Calculated properties

We ran DFT (r2SCAN) on vacancy-mediated migration of Be in PtAl2 (platinum dialuminide) (Fm-3m, no. 225) (on Al's site, paired with a vacancy of Al) (remark: this method missed its lab check) and found that its activation energy of diffusion at a fixed vacancy concentration is 0.93 eV. We ran harmonic transition-state theory on optB88-vdW//rev-vdW-DF2 on HfH(NH2)Cl2* → HfH(NH2)Cl* + Cl* on Hf/N-terminated HfN(100) (remark: the same calculation in rev-vdW-DF2 missed its lab check on barriers) and found that its log10 of the forward rate constant in s⁻¹ (200 °C) is 3.6, its log10 of the forward rate constant in s⁻¹ (300 °C) is 5.2, its log10 of the forward rate constant in s⁻¹ (400 °C) is 6.4 and its log10 of the backward rate constant in s⁻¹ (300 °C, per site at unit coverages) is 10.3. When cyclo[C(O)CCHCHCHCH]_ads → cyclo[CCCHCHCHCH]_ads + O_ads at the iridium (100) surface is calculated with r2SCAN+rVV10//rev-vdW-DF2 (remark: not checked against measurements), the reaction energy (each species adsorbed separately) is -0.41 eV. When the reaction Si-H* + SiH(NMe2)3 → Si-NMe2* + SiH2(NMe2)2 (ligand's swap with surface hydrogen) on Si(100)-(2×1), with one H on each dimer atom (1.18 nm² cell) is calculated with RPBE//r2SCAN+rVV10 (remark: not checked against measurements), the adsorption energy before reaction (negative if bound) is 0.41 eV, the reaction energy (from the separated reactants to the separated products) is 0.29 eV, the reaction energy (from the separated reactants to the adsorbed products, before desorption) is 0.69 eV and the desorption energy of the gaseous product is -0.39 eV. We ran DFT-PBEsol on lattice diffusion of H in Mo (remark: the same calculation in r2SCAN missed its lab check) and found that its activation energy including any defect formation is 0.16 eV. We ran DFT (LDA) on AgScP2Se6 monolayer, CuInP2S6 structure type (in a form with no polar shift, on its own relaxed lattice) (remark: not checked against measurements; it has no polar well) and found that its energy relative to the polar form is 0.0 meV per 10-atom cell. We ran LAK on r2SCAN geometries on an O atom (bonded to 1 In and 3 Ga; to 3 Ga without the defect; 2.57 Å from the defect) at interstitial H (charge -1; as H on metal; nearest metals Ga at 1.7 Å, Ga at 1.8 Å, Ga at 2.7 Å, Ga at 3.2 Å and Ga at 3.2 Å) in a-In-Ga-O (cation ratio In:Ga = 1:5) (remark: such values missed their lab check; a learned potential made the glass; usually not the lowest form at this charge) and found that its quadrupole coupling C_Q of ¹⁷O is 1.72 MHz. When substitutional F on the O site in amorphous In-Zn-O (In:Zn = 5:1) (at an O site originally bonded to Zn at 1.93 Å, In at 2.10 Å, In at 2.14 Å) is calculated with DD-PBE0 (remark: a learned potential made the glass; not checked against measurements; one site in one model), the Fermi level, counted upwards from the conduction band minimum, at which the ion takes two electrons and parts into a neutral O vacancy and a distant ion (charge +1) is 1.23 eV. We ran DFT (r2SCAN) on vacancy-mediated migration of Sn in TaN (tantalum nitride) (P-6m2, no. 187) (on N's site, paired with a vacancy of N) (remark: a structure wasn't relaxed in its final electronic state) and found that its Bader charge of Sn (in the lowest state) is -0.72 e, its magnetic moment of Sn (in the lowest state) is 0 μB, its relaxation volume (in the lowest state) is 21.1 Å³, its shortest Sn-Ta distance (in the lowest state) is 2.42 Å and its shortest Sn-N distance (in the lowest state) is 2.94 Å. When a Si dangling bond (backed by three O) with added NH2 near the interface of SiO2 on Si0.5Ge0.5(001) strained to Si (3.2 Å into the amorphous SiO2 from interface 2) is calculated with HISS (remark: one site in one model; shallow levels aren't counted; a lower structure may be missing; its depth differs with its charge), the stable charge across the gap of Si0.5Ge0.5 is 0.00 e. When an O atom (bonded to 4 In; 3.54 Å from the defect) at interstitial H (charge +1; as a hydroxyl; nearest metals In at 2.5 Å, In at 2.6 Å, In at 2.7 Å, In at 2.8 Å and In at 3.0 Å) in amorphous In2O3 is calculated with HSE06 on r2SCAN geometries (remark: such values missed their lab check; a learned potential made the glass), the quadrupole coupling C_Q of ¹⁷O is -1.95 MHz. We ran PBE0-D3(BJ)//ωB97X-D3(BJ) on the gas-phase ligand exchange Ti(CH3)2Cp2 + AlH3 → TiH(CH3)2Cp + AlH2Cp (remark: not checked against measurements) and found that its transition-state enthalpy at 298 K (relative to the separated reactants, singlet path, step 2 of 2) is 6.2 kJ/mol.